* cubic CaSe(100) grown on tetragonal SnO2(110): r2SCAN+rVV10 with HSE06 band edges E_v(film) - E_v(substrate) 2.34 eV, E_c(film) - E_c(substrate) 2.33 eV